DFT results

Formula  Space group  Method  Result
Ca<sub>2</sub>SnS<sub>4</sub>  Cmmm  r2SCAN+rVV10  avg. on-site spring constant k of Ca 96 N/m; avg. on-site spring constant k of Sn 159 N/m; avg. on-site spring constant k of S 109 N/m
PN<sub>2</sub>H  P2/c  r2SCAN meta-GGA  avg. on-site spring constant k of P 837 N/m; avg. on-site spring constant k of N 565 N/m; avg. on-site spring constant k of H 258 N/m
HfMnSi  Pnma  r2SCAN meta-GGA  avg. on-site spring constant k of Hf 187 N/m; avg. on-site spring constant k of Mn 166 N/m; avg. on-site spring constant k of Si 196 N/m
Heusler Cu<sub>2</sub>ZrAl  -  r2SCAN meta-GGA  avg. on-site spring constant k of Cu 74 N/m; avg. on-site spring constant k of Zr 187 N/m; avg. on-site spring constant k of Al 111 N/m
Ba<sub>7</sub>Ag(BO<sub>3</sub>)<sub>6</sub>  P-1  r2SCAN meta-GGA  avg. on-site spring constant k of Ag 297 N/m; avg. on-site spring constant k of Ba 93 N/m; avg. on-site spring constant k of B 565 N/m; avg. on-site spring constant k of O 265 N/m
Na<sub>2</sub>BeF<sub>4</sub>  P2<sub>1</sub>/c  r2SCAN meta-GGA  avg. on-site spring constant k of Na 58 N/m; avg. on-site spring constant k of Be 320 N/m; avg. on-site spring constant k of F 134 N/m
LiSi<sub>2</sub>B  P4<sub>2</sub>/nmc  r2SCAN meta-GGA  avg. on-site spring constant k of Li 43 N/m; avg. on-site spring constant k of Si 215 N/m; avg. on-site spring constant k of B 240 N/m
FeSn(PO<sub>4</sub>)<sub>2</sub>  P2<sub>1</sub>/m  r2SCAN+U  avg. on-site spring constant k of Fe 161 N/m; avg. on-site spring constant k of Sn 423 N/m; avg. on-site spring constant k of P 998 N/m; avg. on-site spring constant k of O 350 N/m
CdZn<sub>2</sub>S<sub>3</sub>  Cc  r2SCAN meta-GGA  avg. on-site spring constant k of Cd 102 N/m; avg. on-site spring constant k of Zn 106 N/m; avg. on-site spring constant k of S 145 N/m
CsMnBr<sub>3</sub>  P6<sub>3</sub>/mmc  r2SCAN+U+rVV10  avg. on-site spring constant k of Cs 20 N/m; avg. on-site spring constant k of Mn 77 N/m; avg. on-site spring constant k of Br 52 N/m
TmAgSe<sub>2</sub>  P2<sub>1</sub>2<sub>1</sub>2<sub>1</sub>  r2SCAN meta-GGA  avg. on-site spring constant k of Ag 38 N/m; avg. on-site spring constant k of Tm 108 N/m; avg. on-site spring constant k of Se 101 N/m
CuNi(CN)4  Cmcm  r2SCAN+rVV10  avg. on-site spring constant k of Cu 220 N/m; avg. on-site spring constant k of Ni 392 N/m; avg. on-site spring constant k of C 739 N/m; avg. on-site spring constant k of N 697 N/m
gamma-LiBO<sub>2</sub>  -  r2SCAN meta-GGA  avg. on-site spring constant k of Li 87 N/m; avg. on-site spring constant k of B 495 N/m; avg. on-site spring constant k of O 387 N/m
FeSi-type PtAl  -  r2SCAN meta-GGA  avg. on-site spring constant k of Pt 155 N/m; avg. on-site spring constant k of Al 140 N/m
Ba<sub>2</sub>LuBiO<sub>6</sub>  R-3  r2SCAN meta-GGA  avg. on-site spring constant k of Ba 88 N/m; avg. on-site spring constant k of Lu 255 N/m; avg. on-site spring constant k of Bi 490 N/m; avg. on-site spring constant k of O 147 N/m
Ca<sub>3</sub>Cu<sub>2</sub>O<sub>5</sub>  Immm  r2SCAN meta-GGA  avg. on-site spring constant k of Ca 126 N/m; avg. on-site spring constant k of Cu 255 N/m; avg. on-site spring constant k of O 151 N/m
Ag2MgSiS4  I-4  r2SCAN meta-GGA  avg. on-site spring constant k of Ag 43 N/m; avg. on-site spring constant k of Mg 110 N/m; avg. on-site spring constant k of Si 292 N/m; avg. on-site spring constant k of S 154 N/m
Cu(O2)F  C2221  r2SCAN+rVV10  avg. on-site spring constant k of Cu 275 N/m; avg. on-site spring constant k of O 326 N/m; avg. on-site spring constant k of F 133 N/m
bcc Nb  -  r2SCAN meta-GGA  avg. on-site spring constant k of Nb 119 N/m
Ag<sub>2</sub>Cr<sub>2</sub>GeS<sub>6</sub>  C2/m  r2SCAN meta-GGA  avg. on-site spring constant k of Ag 79 N/m; avg. on-site spring constant k of Cr 202 N/m; avg. on-site spring constant k of Ge 162 N/m; avg. on-site spring constant k of S 156 N/m
Na<sub>5</sub>Zr<sub>2</sub>F<sub>13</sub>  C2/m  r2SCAN meta-GGA  avg. on-site spring constant k of Na 51 N/m; avg. on-site spring constant k of Zr 497 N/m; avg. on-site spring constant k of F 115 N/m
TaW<sub>3</sub>  Immm  r2SCAN meta-GGA  avg. on-site spring constant k of Ta 304 N/m; avg. on-site spring constant k of W 299 N/m
Na<sub>2</sub>ZnSn<sub>2</sub>S<sub>6</sub>  Fdd2  r2SCAN+rVV10  avg. on-site spring constant k of Na 29 N/m; avg. on-site spring constant k of Zn 110 N/m; avg. on-site spring constant k of Sn 243 N/m; avg. on-site spring constant k of S 126 N/m
half-Heusler ZrRhBi  -  r2SCAN meta-GGA  avg. on-site spring constant k of Zr 160 N/m; avg. on-site spring constant k of Rh 164 N/m; avg. on-site spring constant k of Bi 173 N/m